Ba₃Sc₂ZrO₉ (P-3m1, No. 164) by DFT (r2SCAN) => μ0M 0.11 T, spin polarization P at the Fermi energy -100 %
Ti₂CrCoIr₂Ga₂ (P-4m2, No. 115) by DFT (r2SCAN) => μ0M 0.10 T, spin polarization P at the Fermi energy -93 %
Na₁₅Pb₄ (I-43d, No. 220) by DFT (r2SCAN) => μ0M 0.014 T, spin polarization P at the Fermi energy -36 %
CePaO₄ (I4₁/amd, No. 141) by DFT (r2SCAN) => μ0M 0.14 T, spin polarization P at the Fermi energy 90 %
Fe₂InSnO₆ (P1, No. 1) by r²SCAN+U => μ0M 0.10 T
Rb₃Sr(BO₃)₂ (P-3m1, No. 164) by DFT (r2SCAN) => μ0M 0.055 T, spin polarization P at the Fermi energy -100 %
CaMn₅P₃ (Cmcm, No. 63) by DFT (r2SCAN) => μ0M 0.26 T, spin polarization P at the Fermi energy 26 %
TlPuSn2Br8 (P-1) by r²SCAN+U => μ0M 0.13 T